orthorhombic Nb2FeLiO6 in Pmm2, orthorhombic, pressurized to 8 GPa
functional: GGA-PBEsol
magnetic moment per atom: 0.31 μB per atom

orthorhombic CoFeB in Ima2, orthorhombic, under biaxial strain of +1.5% in the (001) plane, other dimensions fixed
functional: LDA
magnetic moment per atom: 0.92 μB per atom